crystal  space group  case  method  remark  E − E(C2 order, 40% unlike pairs) [meV/atom]
YScAlIn3Te6  C2  C2 order with 47% unlike pairs  BEEF-vdW  doubtful: it includes the strain energy of another functional's geometry  11.45